First-principles data

cubic Fe4TiCa (space group No. 216), keeping the CaZrFe4 lattice
functional: DFT-PBEsol
remark: doubtful
nearest-neighbor distance averaged over all atoms: 2.612 Å
mean distance d_avg of the 16 nearest atoms from the Ti site: 2.935 Å

hexagonal ReWS4 (space group No. 187), pressurized to 6 GPa
functional: rev-vdW-DF2
density of states N(E) averaged over approximately E_F ± 0.2 eV: 0.512 states/eV per atom

tetragonal PdCoSi4 (space group No. 123)
functional: DFT (LDA)
volume per atom: 14 Å³ per atom

monoclinic Ta3HfSi4 (space group No. 6)
functional: DFT-PBEsol
density of states N(E) averaged over approximately E_F ± 0.4 eV: 0.474 states/eV per atom

orthorhombic ZnCu5O6 (space group No. 38)
functional: MACE-MPA-0 (machine-learned potential)
ΔE_f: -0.7 eV/atom

trigonal Ga2YLaO6 (space group No. 164)
functional: SevenNet-0 (machine-learned potential)
remark: without LO-TO splitting
highest optical phonon frequency at Γ: 697 1/cm

monoclinic ordered Ge0.5SiSn0.5C (space group No. 8), +1.5% equibiaxial strain in (100)
functional: PET-OMat-S (machine-learned potential)
strain energy per atom: 5.541 meV/atom
mean in-plane stress σ_∥ (positive = tensile): 3.755 GPa

γ-germanium monotelluride
functional: rev-vdW-DF2
computed lowest direct band-gap energy E_dir: 0.452 eV

orthorhombic ordered Mg0.6Cd0.4O (space group No. 71), +2% equibiaxial strain in (001)
functional: DFT-PBEsol
electron effective mass: 0.24 m_0

orthorhombic Zn2C (space group No. 58)
functional: PET-MAD-S 1.6 (machine-learned potential)
Voigt–Reuss–Hill shear modulus: 69.25 GPa
modulus of elasticity (Hill average): 176.8 GPa
ν_VRH: 0.276
polycrystalline P-wave velocity: 5.921 km/s
transverse acoustic velocity v_T in polycrystalline form: 3.291 km/s
Debye characteristic temperature from elastic data: 472.0 K

orthorhombic NiSr2Ge2Si (space group No. 70)
functional: DFT-PBE
largest atomic spin magnetic moment: 0.000 Bohr magnetons

hexagonal Ge3P4 (space group No. 176)
functional: DFT-PBE
Voigt–Reuss–Hill shear modulus: 17.82 GPa
modulus of elasticity (Hill average): 47.65 GPa
second-order elastic constant C11: 69.73 GPa
second-order elastic constant C12: 36.72 GPa
second-order elastic constant C13: 33.51 GPa
second-order elastic constant C33: 95.18 GPa

rhombohedral ordered NiZr0.5Ti0.5O3 (space group No. 146)
functional: DFT (LDA)
largest atomic spin magnetic moment: 1.509 Bohr magnetons

Tl4Cl7 (space group R-3m), at 4 GPa
functional: TPSS
hole effective mass (harmonic mean over directions): 1.540 m_0

MoSe2, sheet
functional: HSE06@PBE
computed energy gap: 2.1 eV

cubic PtZrGe (space group No. 216)
functional: B3LYP
computed energy gap: 2.2 eV